formula  theory  z(Pd) − z(top atoms of clean surface) [Å]  off-centre displacement of the palladium atom [Å]  closest palladium–silicon contact distance [Å]  closest palladium–niobium contact distance [Å]  Bader charge on Pd [e]  maximum host-atom displacement [Å]
one Pd atom replacing one Si atom 0.4 Å under the Si-terminated (101̄2) face of NbSi₂  rev-vdW-DF2  -0.13  0.33  2.60  2.75  -0.57  0.47